Computed values

## K3ReO5 (P3121, No. 152)
DFT-r2SCAN results
formation energy: -2.0 eV/atom

## Cr2N (P2/c, No. 13)
DFT-r2SCAN results
formation energy: -0.4 eV/atom
expt.: Cr2N (P-31m): formation enthalpy = -25.2 kcal/mol (298 K)

## TmPd2In (Fm-3m)
DFT-r2SCAN results
formation energy: -0.9 eV/atom

## Sc2SiP (Cmcm, No. 63)
DFT-r2SCAN results
formation energy: -1.3 eV/atom